Compound	Space group	System	Method	Calculated energy gap [eV]
GeSi10C5	P3m1	at 8 GPa	r²SCAN	0.00
LiH3N3C3Se3Cl	R3m	at 2 GPa	PBEsol+D3(BJ)	0.75
TiNb2Ga3	Cmmm	on the lattice of TiV2Ga3	r²SCAN	0.00
Ge3S2Te4	P3m1	at 4 GPa	N12-SX	0.00
MnGeSe4	C2/m	spins alternating (110) planes	r²SCAN+rVV10	0.00
Ca2PdAu3Ga2	P3m1	-	HSE06	0.00
Ni2BrCl3	P-1	P-1 order with 50% unlike pairs	r²SCAN	0.30
GaBN2	R3m	-	LDA (VWN)	2.80